Simulation summary

Within r2SCAN, Sr2RhO4 (#142) (at a temperature of 300 K) is found to have an a-axis lattice thermal conductivity of 3.4 W/(m K), a κL,b of 3.4 W/(m K) and a κ_lat (c axis) of 3.0 W/(m K).
Sr2MnGaTe5 (#36) (at a temperature of 300 K) was studied in r2SCAN+rVV10 (remark: metallic, and in good metals electrons carry most of the heat; the lattice part leaves out scattering by electrons, so may be too high), where its phononic part of the thermal conductivity equals 0.81 W/(m K), its isotopically pure κph equals 0.81 W/(m K), its κL at 100 nm grain size equals 0.70 W/(m K), its lattice thermal diffusivity equals 0.64 mm²/s, its CV per unit volume equals 1.26 MJ/(m³ K) and its heat-capacity-weighted anharmonic phonon linewidth as a percentage of frequency equals 2.6.
purple plague (AuAl2) (at a temperature of 600 K) was studied in r2SCAN (remark: metallic, and in good metals electrons carry most of the heat; by r2SCAN, their part is 120 W/(m K) at 300 K; the lattice part leaves out scattering by electrons, so may be too high), where its phononic part of the thermal conductivity equals 11 W/(m K), its isotopically pure κph equals 11 W/(m K), its κL at 100 nm grain size equals 7.1 W/(m K), its lattice thermal diffusivity equals 4.7 mm²/s, its CV per unit volume equals 2.24 MJ/(m³ K) and its heat-capacity-weighted anharmonic phonon linewidth as a percentage of frequency equals 1.4.
Within r2SCAN, AlVMoO7 (#62) (at a temperature of 600 K) is found to have an a-axis lattice thermal conductivity of 1.3 W/(m K), a κL,b of 3.0 W/(m K) and a κ_lat (c axis) of 1.2 W/(m K).